compound; symmetry; case; method; remark; result
MgGaBi; F-43m; -; WC; doubtful: the gap is so narrow that the bands may be inverted; electron band mass 0.14 mₑ
Zr₄PdAg₃; P4/mmm, no. 123; -; MACE-MPA-0 (machine-learned potential); -; bulk modulus B 106 GPa
NaPbH; P21/m; -; PBEsol; -; formation energy -0.05 eV per atom
TlCdRhCl₆; P312, no. 149; (101̄0)-plane biaxial strain: -0.5%; HSE06; -; "theoretical E_g (direct) 3.400 eV; E_strained − E_unstrained 0.130 meV per atom; average of the two in-plane principal stresses (tension taken as positive) -0.143 GPa"
W₃MoS₄Te₄; P3m1, no. 156; -; PET-OMAD-S+D3(BJ) (machine-learned potential); -; V/N 19.5 Å3/atom
SrCaAl2Si2O8F2; C2; -; r2SCAN+D3(BJ)-ATM; -; static dielectric constant κ 9.0
NiSn; P6₃/mmc, no. 194; in the unit cell of PtSn; PET-OMat-S (machine-learned potential); without LO-TO splitting; highest Γ-point phonon frequency 136 cm-1
2H-ScCuO2; P63/mmc; -2% uniaxial strain along [1-100]; rigid-ion Morse (force field); -; "E_strained − E_unstrained 3.195 meV per atom; applied uniaxial stress (σ > 0 for tension) -4.021 GPa"
ScLaCuGa; F-43m; -; PBEsol; -; "elastic constant C44 19.06 GPa; isotropically averaged Drude plasma energy 1.921 eV; direction-averaged ρλ 24.62 10⁻¹⁶ Ω m²; Poisson's ratio (Voigt–Reuss–Hill average) 0.379; speed of sound (longitudinal, polycrystalline) 3.935 km/s; polycrystalline shear wave velocity 1.739 km/s"
CdP2; Pna21; -1.5% uniaxial strain along [010], other dimensions held; PBEsol; -; "E_strained − E_unstrained 1.486 meV per atom; applied uniaxial stress (σ > 0 for tension) -1.397 GPa"
Ba₃CaAu; Pm3̄m, no. 221; -; PBEsol; -; "isotropically averaged Drude plasma energy 2.473 eV; direction-averaged ρλ 33.29 10⁻¹⁶ Ω m²; Poisson's ratio (Voigt–Reuss–Hill average) 0.281; speed of sound (longitudinal, polycrystalline) 2.669 km/s; polycrystalline shear wave velocity 1.473 km/s; Debye characteristic temperature from elastic data 132.2 K"
CsCl-type RhIn; Pm3̄m, no. 221; (110)-plane biaxial strain: +1.6%; r2SCAN; -; frequency of the lowest Γ-point optical mode (negative values denote imaginary frequencies) 151.3 cm-1
VZn₅; Cmmm, no. 65; -; HSE06; -; V/N 14.2 Å3/atom
Cr3WSb8; P422; -; PBEsol; -; "DOS within ~0.4 eV of E_F 0.633 states/eV per atom; spin polarisation of the electronic states near the Fermi level 23.35 %; G_Hill 43.40 GPa; Young's modulus (Voigt–Reuss–Hill average) 112.9 GPa; maximum phonon frequency at Γ (simulation cell) 230.3 cm-1; largest local magnetic moment (spin contribution) 2.894 Bohr magnetons"
SrPbSe₂; P4/mmm, no. 123; -; rSCAN; -; formation energy -1.52 eV per atom
BaSr₃CaO₅; Cm, no. 8; -; r2SCAN; -; maximum phonon frequency at Γ (simulation cell) 379.9 cm-1